Calculations on CsNaO in No. 129 with SevenNet-l3i5+D3(BJ) (machine-learned potential) yield a single-crystal elastic constant C11 of 67.60 GPa, a single-crystal elastic constant C12 of 4.21 GPa, a single-crystal elastic constant C13 of 14.60 GPa, a single-crystal elastic constant C33 of 6.18 GPa and a single-crystal elastic constant C44 of 6.54 GPa.

With HSE12s, we obtain for Sc2Pd2LiAu in Amm2 a density of electronic states g(E) within roughly 0.2 eV on either side of the Fermi level of 0.540 states/eV per atom.

With AM05, we obtain for BaAsSi in No. 187 a density of electronic states g(E) within roughly 0.2 eV on either side of the Fermi level of 0.498 states/eV per atom and an average electron speed at the Fermi level of 6.410 10⁵ m/s.

Calculations on Au2CdSiSe2Te2 in C2 with SCAN+rVV10 yield a calculated E_g (direct) of 0.865 eV.

Calculations on Heusler MnCo2Sn (-3% biaxial strain parallel to (001)) with r2SCAN yield a density of electronic states g(E) within roughly 0.2 eV on either side of the Fermi level of 0.395 states/eV per atom, an average electron speed at the Fermi level of 5.117 10⁵ m/s, a spin polarization near E_F of 29.12 %, a max. atomic spin moment m_s of 3.413 Bohr magnetons, an E_strained − E_unstrained of 17.76 meV per atom and an average in-plane normal stress (+ tensile, − compressive) of -7.399 GPa. Experimentally, unstrained MnCo2Sn (L2_1, Fm-3m) has an ordered moment of 3.6 μB (for Mn).

Calculations on VRu3 in No. 221 with MACE-MPA-0 (machine-learned potential) (remark: without LO-TO splitting) yield a highest Γ-point phonon frequency of 146 cm-1.

Calculations on β-divanadium nitride in No. 162 with SCAN+rVV10 yield a density of electronic states g(E) within roughly 0.2 eV on either side of the Fermi level of 0.515 states/eV per atom.

With PBEsol, we obtain for Fe4Ga4SiGe in C2/m (remark: not the ground state) a ΔH_f of -0.21 eV per atom.